{"compound": "ordered Hf0.5Ti0.5N", "space_group": "P4/mmm, #123", "method": "PET-OMAD-S (machine-learned potential)", "cell volume per atom [Å^3/atom]": 10.4}
{"compound": "ordered Hf0.5Ti0.5O2(001) surface", "space_group": "P2/c, #13", "system": "10.1-Å-thick slab", "method": "PBE", "E_vac − E_CBM [eV]": 3.76}